HISS gives hydrogen interstitial close to the amorphous HfO2/amorphous InGaZnO4 interface (1.8 Å from interface 1 on the amorphous HfO2 side, bonded to 1 O when charged +1 and to 1 In + 1 Zn when charged -1, EF at the valence-band top of amorphous InGaZnO4, relative to molecular H2) (remark: one site in one model; its depth differs with its charge; not checked against measurements) an E_form(q = -1) of 5.07 eV.
r2SCAN-D4//ωB97X-D3(BJ) predicts that the gas-phase dissociation Si(OMe)3(OPh) → Si(OMe)3 + OPh (remark: not checked against measurements) has a ΔE_diss(0 K) of 4.25 eV.
r2SCAN+rVV10 predicts that bare bixbyite In2O3(111) (1.78 nm² cell) has a vacuum-referenced valence-band maximum (VBM) of the slab of -6.50 eV and a LUMO energy of the slab with respect to the vacuum level of -5.09 eV.
ωB97M-V//ωB97X-D3(BJ) gives the process GeH3F(g) + e⁻ → GeH2F(g) + H⁺(g) + 2e⁻ (remark: not checked against measurements) a thermodynamic threshold energy at 0 K of 16.99 eV.